When S in a void of the film (site 2, with 1 Ti, 2 Ge and 2 Si as neighbours) at a contact of amorphous Ti0.50(Si,Ge)0.50 on Si0.5Ge0.5, sample 5 is calculated with r2SCAN (VASP, relaxed), the E_seg relative to the bulk is -3.12 eV, the change in electron barrier height (ΔΦ_B,n) is 0.0288 eV and the ΔV (doped − undoped) is 10.7 Å3.

When a Σ = 19 (331) copper grain boundary is calculated with LDA (Quantum ESPRESSO, on a learned potential's structure), the grain boundary formation energy is 1.02 J/m^2.

When the insertion of Ga(SiH3) into H3Sn-NH2 is calculated with CCSD(T) (Psi4, jul-cc-pV(D+d)Z), the well depth of the reactant complex is 55.95 kJ/mol, the insertion barrier relative to separated reactants is -5.44 kJ/mol and the Δ_rE is -169.30 kJ/mol.

We ran OrbMol (a learned potential, on PBE0 structures) on the insertion reaction of CFI with the H3Si–OH σ bond and found that its well depth of the reactant complex is 10.51 kJ/mol and its insertion barrier relative to separated reactants is 13.52 kJ/mol.

When Sn for Si in the film (site 1, with 6 Ti and 2 Si as neighbours) at a contact of amorphous Ti0.50Si0.50 on Si, sample 11 is calculated with HSE06 (our DFT code, unrelaxed), the E_seg relative to the bulk is 0.557 eV and the change in electron barrier height (ΔΦ_B,n) is 0.00667 eV.

When oxygen on a monolayer of Ru on Re(0001) at +3% strain is calculated with PET-MAD (a learned potential), the oxygen adsorption energy (θ = 1/4 ML) is -3.81 eV, the adsorption energy E_ads of the O added between 1/4 and 1/2 ML is -3.45 eV, the adsorption energy of oxygen on increasing the coverage from 1/2 to 1 ML is -2.66 eV and the surface-normal vibrational wavenumber of O at 1/4 ML is 462 cm-1.

We ran PET-MAD (a learned potential) on a (10-12) grain boundary in Ru and found that its grain boundary formation energy is 0.738 J/m^2 and its excess volume ΔV/A is 0.0822 angstrom.

When a Σ3(111) Cu grain boundary doped with C at interstitial position 1, with one vacancy on the large-volume Cu site and one on the small-volume Cu site (3-fold cell) is calculated with PET-MAD (a learned potential), the mean segregation energy ΔE_seg per point defect is -0.363 eV, the grain boundary formation energy is 1.26 J/m^2 and the excess volume ΔV/A is 1.02 angstrom.

We ran r2SCAN (our DFT code) on O adsorbed on monolayer Re on Ru/Pd(111) under -4.9% strain and found that its oxygen adsorption energy (θ = 1/4 ML) is -3.30 eV, its adsorption energy E_ads of the O added between 1/4 and 1/2 ML is -3.32 eV, its adsorption energy of oxygen on increasing the coverage from 1/2 to 1 ML is -3.03 eV and its surface-normal vibrational wavenumber of O at 1/4 ML is 570 cm-1.

When the Sb dopant occupying Si site 2 in layer 5 of an amorphous Ti0.50(Si,Ge)0.50 contact to Si0.5Ge0.5 (2 Ge and 2 Si nearest neighbors, sample 2) is calculated with PET-MAD (a learned potential, unrelaxed), the E_seg relative to the bulk is -0.00047 eV.

When the insertion reaction of B(OH) with the H3C–SiH3 σ bond is calculated with MP2 (PySCF), the insertion barrier relative to separated reactants is 106.27 kJ/mol, the Δ_rE is -214.27 kJ/mol and the singlet–triplet splitting of the attacking species is 270.87 kJ/mol.

We ran r2SCAN (our DFT code) on the O-covered Ir–Rh–Ir(111) surface (remark: may be unconverged) and found that its work-function change Δφ at 1/4 monolayer is 0.42 eV.

We ran a tunnelling model on HSE06 + SOC on sample 4 of the C-doped a-Ti0.62Si0.38/Si contact (dopant on Si site 11 of the film, coordination shell of 9 Ti) and found that its decimal logarithm of the specific contact resistivity in ohm cm² is -9.22.

We ran r2SCAN (our DFT code, four layers) on oxygen adsorbed on Y(0001) and found that its oxygen adsorption energy (θ = 1/4 ML) is -6.63 eV, its work-function change Δφ at 1/4 monolayer is 0.14 eV and its surface-normal vibrational wavenumber of O at 1/4 ML is 210 cm-1.

We ran PET-MAD (a learned potential) on a Σ19(116) grain boundary in Mo with B in hole 1 and B in hole 2 and found that its mean segregation energy ΔE_seg per point defect is -2.55 eV, its grain boundary formation energy is -0.788 J/m^2 and its excess volume ΔV/A is 0.437 angstrom.

When H migration in the +1 charge state along the O–Si⁴⁺–O path at a thick Si(001)/SiO2 interface (model D, around site 16, Si–O–Si angles 131° and 139°) is calculated with r2SCAN (CP2K, relaxed), the defect formation energy relative to the atom in c-Si and an equally charged host is -1.15 eV and the E_final − E_initial for the jump is 0.442 eV.